Computed values

Q: What does hybrid DFT (HSE06) give for N on O's site in La2ZnPdO6 in P21/c (site 4e at 0.26 0.71 0.04)?
A: The transition level above valence band (+1/0) is 1.03 eV, the transition level below conduction band (+1/0) is 1.91 eV, the transition level above valence band (0/-1) is 1.88 eV and the transition level below conduction band (0/-1) is 1.05 eV.

Task: estimate the DFT (r2SCAN) result for the Ir₃ScB₄(112̄0) surface in P6₃/m (top layer Sc₂B₂, then B).
Answer: work function 3.52 eV

Q: What does r²SCAN+rVV10 with HSE06 band edges give for the nitrogen self-interstitial (Nᵢ) in hexagonal boron nitride?
A: The transition level above valence band (+1/0) is 0.59 eV, the transition level below conduction band (+1/0) is 4.93 eV, the transition level above valence band (0/-1) is 2.11 eV, the transition level below conduction band (0/-1) is 3.41 eV, the transition level above valence band (-1/-3) is 3.58 eV and the transition level below conduction band (-1/-3) is 1.94 eV.

Q: What does DFT (r2SCAN) give for the CuMn₃Ca₂Ge₄(001) surface in P4̄m2 (top layer a half layer of Ca, then Ge and 2 Mn and, on the other side, top layer a half layer of Ca, then Ge and MnCu)?
A: The mean surface energy is 1.17 J/m² and the mean tensile surface stress averaged over directions is 0.7 N/m.